| Crystal | Space group | System | experiment | Method | Calculated band gap [eV] |
|---|---|---|---|---|---|
| monoclinic NaH3Se2O6 | P2_1/c, No. 14 | using the r²SCAN-relaxed structure | optical gap = 4.95 eV (α, single crystal, 293 K, optical absorption edge) | HLE17 | 4.92 |
| Pb3(B3O7)(NO3) | Pnma | - | - | HSE06, corrected for spin-orbit coupling | 4.32 |
| spinel Sn3N4 | Fd-3m | on the r2SCAN structure | band gap = 1.55 eV (γ, spinel) | CAM-B3LYP | 4.44 |
| SrZrO3 | Pnma | - | - | HSEsol | 5.34 |